Simulation summary

1. potassium lithium thorium sulfide (K2Li2ThS4) in C2/m: PET-MAD-S 1.6 (machine-learned potential) Voigt–Reuss–Hill shear modulus 15.76 GPa, polycrystalline Young's modulus (Hill) 40.92 GPa, Poisson's ratio (Voigt–Reuss–Hill average) 0.299, longitudinal sound velocity v_l (polycrystalline) 4.008 km s⁻¹, polycrystalline transverse sound velocity 2.148 km s⁻¹, θ_D from the mean sound velocity 246.1 K
2. LaY4Bi4Sb in Immm: MACE-MPA-0 (machine-learned potential) Voigt–Reuss–Hill shear modulus 29.92 GPa, polycrystalline Young's modulus (Hill) 75.15 GPa, highest zone-center phonon frequency of the computed cell 149.3 cm⁻¹, mixing energy relative to La5Bi4Sb and Y5Bi4Sb in the Immm structure 7.664 meV per atom, Poisson's ratio (Voigt–Reuss–Hill average) 0.256, longitudinal sound velocity v_l (polycrystalline) 3.510 km s⁻¹
3. lead cadmium tin telluride (Pb2CdSnTe4) in P2/m: SevenNet-0 (machine-learned potential) Voigt–Reuss–Hill shear modulus 17.00 GPa, polycrystalline Young's modulus (Hill) 44.36 GPa, Poisson's ratio (Voigt–Reuss–Hill average) 0.305
4. AlLa4SbSeS in P-1: MACE-MPA-0 (machine-learned potential) Voigt–Reuss–Hill shear modulus 24.95 GPa, polycrystalline Young's modulus (Hill) 65.11 GPa, mixing energy relative to La4AlSbSe2 and La4AlSbS2 in the P2/m structure 5.056 meV per atom, Poisson's ratio (Voigt–Reuss–Hill average) 0.305, longitudinal sound velocity v_l (polycrystalline) 3.999 km s⁻¹, polycrystalline transverse sound velocity 2.119 km s⁻¹
5. Fe3Co3NiPt in C2/m: MACE-MPA-0 (machine-learned potential) Voigt–Reuss–Hill shear modulus 77.17 GPa, polycrystalline Young's modulus (Hill) 203.8 GPa, highest zone-center phonon frequency of the computed cell 256.6 cm⁻¹, mixing energy relative to Fe3Co3Ni2 and Fe3Co3Pt2 in the Fmmm structure 11.18 meV per atom, Poisson's ratio (Voigt–Reuss–Hill average) 0.320, longitudinal sound velocity v_l (polycrystalline) 5.340 km s⁻¹
6. K5H3F2 in C2/m: SevenNet-0+D3(BJ) (machine-learned potential) Voigt–Reuss–Hill shear modulus 12.25 GPa, polycrystalline Young's modulus (Hill) 31.57 GPa, Poisson's ratio (Voigt–Reuss–Hill average) 0.289, longitudinal sound velocity v_l (polycrystalline) 4.646 km s⁻¹, polycrystalline transverse sound velocity 2.531 km s⁻¹, θ_D from the mean sound velocity 306.9 K
7. ordered Sn0.25Si0.75 in Cm: PET-OMat-S (machine-learned potential) Voigt–Reuss–Hill shear modulus 33.61 GPa, polycrystalline Young's modulus (Hill) 84.22 GPa, mixing energy relative to Si and Sn in the Cmcm structure 102.7 meV per atom, Poisson's ratio (Voigt–Reuss–Hill average) 0.253, empirically estimated Vickers hardness 5.075 GPa, longitudinal sound velocity v_l (polycrystalline) 5.601 km s⁻¹
8. Pd4Au5 intermetallic in I4/mmm: SevenNet-l3i5 (machine-learned potential) Voigt–Reuss–Hill shear modulus 33.92 GPa, polycrystalline Young's modulus (Hill) 94.53 GPa, single-crystal elastic constant C11 199.9 GPa, single-crystal elastic constant C12 108.2 GPa, single-crystal elastic constant C13 135.7 GPa, single-crystal elastic constant C33 170.1 GPa
9. Fe13Sn3 intermetallic in Pm-3m: PET-OMat-S (machine-learned potential) Voigt–Reuss–Hill shear modulus 45.89 GPa, polycrystalline Young's modulus (Hill) 120.9 GPa, single-crystal elastic constant C11 129.7 GPa, single-crystal elastic constant C12 100.4 GPa, single-crystal elastic constant C44 93.86 GPa, highest zone-center phonon frequency of the computed cell 277.2 cm⁻¹
10. Sn3Ge4Se2Te5 in Cm: PET-OMat-S (machine-learned potential) (remark: doubtful: the cell is unstable against strain in DFT) Voigt–Reuss–Hill shear modulus 16.19 GPa, polycrystalline Young's modulus (Hill) 41.15 GPa, Poisson's ratio (Voigt–Reuss–Hill average) 0.271
11. BiIn4Ag2SbTe4 in C222: BEEF-vdW Voigt–Reuss–Hill shear modulus 12.75 GPa, polycrystalline Young's modulus (Hill) 33.67 GPa, highest zone-center phonon frequency of the computed cell 159.9 cm⁻¹, Poisson's ratio (Voigt–Reuss–Hill average) 0.320, longitudinal sound velocity v_l (polycrystalline) 2.929 km s⁻¹, polycrystalline transverse sound velocity 1.506 km s⁻¹
12. tetragonal TiSnO3 in P4mm: PET-MAD-S 1.6+D3(BJ) (machine-learned potential) Voigt–Reuss–Hill shear modulus 38.80 GPa, polycrystalline Young's modulus (Hill) 96.69 GPa, single-crystal elastic constant C11 174.4 GPa, single-crystal elastic constant C12 78.96 GPa, single-crystal elastic constant C13 45.97 GPa, single-crystal elastic constant C33 45.06 GPa
13. W2S3Se in P2/m: MACE-MPA-0+D3(BJ) (machine-learned potential) Voigt–Reuss–Hill shear modulus 37.83 GPa, polycrystalline Young's modulus (Hill) 95.06 GPa, Poisson's ratio (Voigt–Reuss–Hill average) 0.257
14. ordered Zr0.5Ti0.5PtSi in Pmc21: MACE-MPA-0 (machine-learned potential) Voigt–Reuss–Hill shear modulus 93.11 GPa, polycrystalline Young's modulus (Hill) 240.4 GPa, Poisson's ratio (Voigt–Reuss–Hill average) 0.291, longitudinal sound velocity v_l (polycrystalline) 5.557 km s⁻¹, polycrystalline transverse sound velocity 3.017 km s⁻¹, θ_D from the mean sound velocity 399.0 K
15. Ta3Pd intermetallic in Pm-3n: MACE-MPA-0 (machine-learned potential) Voigt–Reuss–Hill shear modulus 72.50 GPa, polycrystalline Young's modulus (Hill) 195.3 GPa, single-crystal elastic constant C11 354.1 GPa, single-crystal elastic constant C12 142.4 GPa, single-crystal elastic constant C44 56.03 GPa, highest zone-center phonon frequency of the computed cell 123.2 cm⁻¹
16. W5Ag2 in C2/m: EAM (force field) Voigt–Reuss–Hill shear modulus 96.16 GPa, polycrystalline Young's modulus (Hill) 251.8 GPa, Poisson's ratio (Voigt–Reuss–Hill average) 0.309, longitudinal sound velocity v_l (polycrystalline) 4.643 km s⁻¹, polycrystalline transverse sound velocity 2.441 km s⁻¹, θ_D from the mean sound velocity 318.0 K
17. Sr2Ca2Mg2P2BiSb in Cm: SevenNet-l3i5 (machine-learned potential) Voigt–Reuss–Hill shear modulus 19.58 GPa, polycrystalline Young's modulus (Hill) 50.35 GPa, highest zone-center phonon frequency of the computed cell 280.2 cm⁻¹, mixing energy relative to SrCaMgPSb and SrCaMgPBi in the Cmc21 structure 0.512 meV per atom, Poisson's ratio (Voigt–Reuss–Hill average) 0.286, longitudinal sound velocity v_l (polycrystalline) 4.050 km s⁻¹
18. CdHgZn2S3Se in Cm: Stillinger-Weber (force field) Voigt–Reuss–Hill shear modulus 31.08 GPa, polycrystalline Young's modulus (Hill) 81.31 GPa, highest zone-center phonon frequency of the computed cell 428.8 cm⁻¹, mixing energy relative to Hg2Zn2S3Se and Cd2Zn2S3Se in the Cm structure 2.525 meV per atom, Poisson's ratio (Voigt–Reuss–Hill average) 0.308, longitudinal sound velocity v_l (polycrystalline) 4.493 km s⁻¹
19. zirconium titanium nitride (ZrTi2N4) in Cmcm: PET-OMat-S (machine-learned potential) Voigt–Reuss–Hill shear modulus 150.7 GPa, polycrystalline Young's modulus (Hill) 375.0 GPa, Poisson's ratio (Voigt–Reuss–Hill average) 0.244, longitudinal sound velocity v_l (polycrystalline) 9.010 km s⁻¹, polycrystalline transverse sound velocity 5.243 km s⁻¹, θ_D from the mean sound velocity 790.5 K
20. SrAl2O4 (strontium aluminate) in C2: r²SCAN Voigt–Reuss–Hill shear modulus 47.19 GPa, polycrystalline Young's modulus (Hill) 119.6 GPa, Poisson's ratio (Voigt–Reuss–Hill average) 0.268, longitudinal sound velocity v_l (polycrystalline) 6.490 km s⁻¹, polycrystalline transverse sound velocity 3.656 km s⁻¹, θ_D from the mean sound velocity 504.7 K
21. HfIrCuAl intermetallic in F-43m: PET-OMAD-S (machine-learned potential) Voigt–Reuss–Hill shear modulus 30.29 GPa, polycrystalline Young's modulus (Hill) 85.87 GPa, single-crystal elastic constant C11 192.8 GPa, single-crystal elastic constant C12 163.6 GPa, single-crystal elastic constant C44 49.18 GPa, Poisson's ratio (Voigt–Reuss–Hill average) 0.417
22. Ta4WRu intermetallic in P4/mmm: PET-OMat-S (machine-learned potential) Voigt–Reuss–Hill shear modulus 84.29 GPa, polycrystalline Young's modulus (Hill) 224.4 GPa, single-crystal elastic constant C11 337.0 GPa, single-crystal elastic constant C12 176.4 GPa, single-crystal elastic constant C13 161.3 GPa, single-crystal elastic constant C33 325.2 GPa
23. Mg2GeO4 in P-3m1: SevenNet-0+D3(BJ) (machine-learned potential) Voigt–Reuss–Hill shear modulus 61.56 GPa, polycrystalline Young's modulus (Hill) 156.7 GPa, single-crystal elastic constant C11 168.2 GPa, single-crystal elastic constant C12 69.73 GPa, single-crystal elastic constant C13 68.27 GPa, single-crystal elastic constant C33 326.2 GPa; vs measured: Mg2GeO4 (spinel, Fd-3m): shear modulus 110 GPa (single crystal, 298 K)
24. Ta4W5 intermetallic in I4/mmm: EAM (force field) Voigt–Reuss–Hill shear modulus 108.3 GPa, polycrystalline Young's modulus (Hill) 284.1 GPa, single-crystal elastic constant C11 370.8 GPa, single-crystal elastic constant C12 197.4 GPa, single-crystal elastic constant C13 189.4 GPa, single-crystal elastic constant C33 369.1 GPa
25. Rb2PbSnGeSe4 in Cm: PET-OMat-S (machine-learned potential) Voigt–Reuss–Hill shear modulus 9.26 GPa, polycrystalline Young's modulus (Hill) 23.88 GPa, highest zone-center phonon frequency of the computed cell 213.8 cm⁻¹, mixing energy relative to Rb2PbSn2Se4 and Rb2PbGe2Se4 in the C2/m structure -2.112 meV per atom, Poisson's ratio (Voigt–Reuss–Hill average) 0.290, longitudinal sound velocity v_l (polycrystalline) 2.504 km s⁻¹
26. CaRh2Al2 intermetallic in P4/nmm: PET-MAD-S 1.6 (machine-learned potential) Voigt–Reuss–Hill shear modulus 34.93 GPa, polycrystalline Young's modulus (Hill) 93.92 GPa, single-crystal elastic constant C11 153.7 GPa, single-crystal elastic constant C12 65.21 GPa, single-crystal elastic constant C13 80.78 GPa, single-crystal elastic constant C33 143.7 GPa
27. InSbSnS in R3m: PET-MAD-S 1.6 (machine-learned potential) Voigt–Reuss–Hill shear modulus 11.45 GPa, polycrystalline Young's modulus (Hill) 30.78 GPa, single-crystal elastic constant C11 66.47 GPa, single-crystal elastic constant C12 50.15 GPa, single-crystal elastic constant C13 12.73 GPa, single-crystal elastic constant C33 39.43 GPa
28. Sn3In3SrBa2H3 in R3: PET-OMAD-S (machine-learned potential) Voigt–Reuss–Hill shear modulus 21.80 GPa, polycrystalline Young's modulus (Hill) 54.57 GPa, highest zone-center phonon frequency of the computed cell 1036 cm⁻¹, mixing energy relative to BaInSnH and SrInSnH in the P3m1 structure 0.205 meV per atom, Poisson's ratio (Voigt–Reuss–Hill average) 0.252, longitudinal sound velocity v_l (polycrystalline) 3.337 km s⁻¹
29. ordered Rb0.5K0.5GeH3 in Pm: HSE06 Voigt–Reuss–Hill shear modulus 6.40 GPa, polycrystalline Young's modulus (Hill) 15.98 GPa, mixing energy relative to KGeH3 and RbGeH3 in the P21/m structure 1.960 meV per atom, Poisson's ratio (Voigt–Reuss–Hill average) 0.249, longitudinal sound velocity v_l (polycrystalline) 2.777 km s⁻¹, polycrystalline transverse sound velocity 1.605 km s⁻¹
30. Mg2InAsN4 in Pmn21: PBEsol Voigt–Reuss–Hill shear modulus 68.34 GPa, polycrystalline Young's modulus (Hill) 176.1 GPa, highest zone-center phonon frequency of the computed cell 759.1 cm⁻¹, Poisson's ratio (Voigt–Reuss–Hill average) 0.289, longitudinal sound velocity v_l (polycrystalline) 6.947 km s⁻¹, polycrystalline transverse sound velocity 3.787 km s⁻¹
31. Sn2SiGeO8 in I-4m2: SevenNet-0 (machine-learned potential) Voigt–Reuss–Hill shear modulus 77.69 GPa, polycrystalline Young's modulus (Hill) 204.3 GPa, single-crystal elastic constant C11 312.7 GPa, single-crystal elastic constant C12 71.68 GPa, single-crystal elastic constant C13 129.8 GPa, single-crystal elastic constant C33 395.6 GPa
32. Y2Fe2Ga intermetallic in P2/m: PET-OMat-S (machine-learned potential) Voigt–Reuss–Hill shear modulus 31.83 GPa, polycrystalline Young's modulus (Hill) 84.14 GPa, Poisson's ratio (Voigt–Reuss–Hill average) 0.322, longitudinal sound velocity v_l (polycrystalline) 4.454 km s⁻¹, polycrystalline transverse sound velocity 2.285 km s⁻¹, θ_D from the mean sound velocity 282.8 K